Computed values

A (010) slab of monoclinic NiZr2Ge2 in C2/m, no. 12 (7.9 Å film) was studied in r2SCAN, where its mean distance to the nearest neighbour equals 2.504 Å, its distance between the film's outermost nuclei equals 6.359 Å and its shortest distance between two atoms equals 2.277 Å.